Mn-Ni compound Mn3Ni (space group No. 225) | r²SCAN | wavelength (dip in reflectance) 730 nm | reflectance (dip in reflectance) 36 %
technetium bromide TcBr3 (space group No. 59) | r2SCAN+rVV10 shifted to the HSE06 gap | refractive index at 589 nm (along a) 2.15 | refractive index at 589 nm (along b) 2.39 | refractive index at 589 nm (along c) 2.57
V-W-Mo compound V5WMo2 (space group No. 55) | r²SCAN | colour CIELAB (L*) 82 | colour CIELAB (a*) 1 | colour CIELAB (b*) 2 | colour CIELAB (C*) 3
scandium tin selenide Sc6SnSe3 (space group No. 11) | r²SCAN | nearest neighbours (Sc–Se) 2.58 Å | nearest neighbours (Sc–Sn) 2.91 Å
Ba-Pt-Zn compound Ba2Pt3Zn (space group No. 25) | r²SCAN | states at the Fermi level per eV per atom of its element (Ba 5d) 0.29 | states at the Fermi level per eV per atom of its element (Pt 5d) 0.38 | states at the Fermi level per eV per atom of its element (Zn 3d) 0.013
hafnium aluminum silicide Hf2Al3Si2 (space group No. 12) | r²SCAN | elastic constant (C46) -11.6 GPa
rubidium plutonium bromide RbPuBr3 (space group No. 62) | r2SCAN+U | energy above hull 0.0 meV/atom | density 5.34 g/cm³
Ho2NiB4O10 (space group P21/c) | HSE06 (remark: 4f moments left out) | sizes of the largest moments within atomic spheres (Ni) 1.69 μB
cesium lithium strontium chloride Cs2LiSrCl5 (space group No. 36) | r2SCAN+rVV10 | electron density of states mass 0.53 m_e | effective density of conduction states at 300 K 9.5e+18 per cm³ | distance to the next conduction band 0.08 eV | hole mass 13 m_e | hole density of states mass 10 m_e | effective density of valence states at 300 K 8.4e+20 per cm³
Sc4Rh2PtSn (space group R-3m) | r²SCAN | computed band gap with spin-orbit coupling 0.00 eV
europium aluminum germanide EuAl2Ge2 (space group No. 164) | r²SCAN | site moments (Eu) 6.79 μB
FeAt2 (space group No. 72) | r2SCAN+rVV10 | distance to the next valence band of its spin 0.45 eV
SrMg3Pd2 (space group P6/mmm) | r²SCAN | colour CIELAB (L*) 89 | colour CIELAB (a*) -3 | colour CIELAB (b*) 23 | colour CIELAB (C*) 23
C7H5ClN2O3 (space group P21/c) | r2SCAN+rVV10 | electrons per atom (filled shells, N 2p) 3.0 | band centre from the valence band top (filled shells, N 2p) -5.79 eV | electrons per atom (filled shells, Cl 3p) 5.0 | band centre from the valence band top (filled shells, Cl 3p) -2.70 eV
titanium tantalum nitride Ti4TaN4 (space group No. 87) | r²SCAN | width of hyperbolic range 0.00 eV | mean interband ε2 from 800 to 2500 nm 45
Ba-Zn-In compound Ba3Zn2In2 (space group No. 12) | r²SCAN | nearest neighbours (Zn–Zn) 2.62 Å | nearest neighbours (Zn–In) 2.96 Å | nearest neighbours (Ba–Zn) 3.38 Å